Computed values

r2SCAN gives Y4O (space group Pm-3m) a 11 component of the elastic stiffness tensor in Voigt notation of 71.3 GPa, a 12 component of the elastic stiffness tensor in Voigt notation of 52.2 GPa and a 44 component of the elastic stiffness tensor in Voigt notation of 54.9 GPa.